Ba4AuZn (P4/mmm, No. 123), keeping the Ba4CuZn lattice
functional: DFT (r2SCAN)
nearest-neighbor distance averaged over all atoms: 3.442 Å
avg. NN distance at the Au site (8 neighbors): 3.427 Å